Calculations on NiRu₂HfSi₄ (Pm, no. 6) with PET-OMat-S (machine-learned potential) yield a wavenumber of the lowest-lying optical phonon at the Brillouin zone centre (negative if imaginary) of 80.10 cm⁻¹.
Calculations on GaAlIn₂N₂As₂ (Fmm2, no. 42) with PBEsol yield an electronic density of states near the Fermi level (within about 0.2 eV) of 0.241 states/eV per atom.
Calculations on CoMnCaP₂ (I4̄m2, no. 119) with PBE (remark: doubtful: it includes the strain energy of another functional's geometry) yield a ΔHf of -0.80 eV/atom.
With PBEsol, we obtain for AlGa₂YN₄ (Pm, no. 6) an atomic volume of 12.6 Å³ per atom.
Calculations on bcc iron with revPBE yield a total magnetic moment per atom of 2.26 μB per atom. Experiment gives Fe (Im-3m) a saturation moment per atom of 2.22 μB (ground state).
Calculations on ZnHgCdSe₃ (Cm, no. 8) with r²SCAN yield an average electron effective mass of 0.06 mₑ.
With vdW-DF-C09, we obtain for Ge₅HfN₈ (Pm, no. 6) a ΔHf of -0.49 eV/atom.
Calculations on VInP₂I₂ (P6̄m2, no. 187) with PBE+D3(BJ) yield an atomic volume of 25.2 Å³ per atom.